AgNCO [P21/m], +2% biaxial strain in the (001) plane, other dimensions held
functional: r2SCAN+D3(BJ)
minimum optical phonon frequency ω_min at the Γ point (imaginary modes negative): 34.67 cm⁻¹

Ti4O (titanium oxide) [Pm-3m, no. 221]
functional: DFT-HSE06
remark: without LO-TO splitting
highest-frequency Γ mode without LO–TO splitting: 571 cm⁻¹

MgAt2 [P42/nmc, no. 137]
functional: r2SCAN+D3(BJ)
volume: 43 Å3/atom

Nb2MoRu4Cu [P4/mmm]
functional: MACE-MPA-0 (machine-learned potential)
remark: doubtful: it relaxed to a cell whose proportions differ from the given one's by over 8%
bulk modulus B: 270 GPa